First-principles data

When Zn at the In position (Zn_In) (next to 2 Ca, 8 In and 2 Rh) in CaIn4Rh [#51] (sublattice concentration 1/16) is calculated with r2SCAN, the a-axis lattice constant is 8.672 Å, the b is 4.202 Å, the c-axis lattice parameter is 7.473 Å, the ⟨d⟩ from the doped site to its 12 NNs is 3.074 Å and the lattice volume change on a per-atom basis is -1.452 %.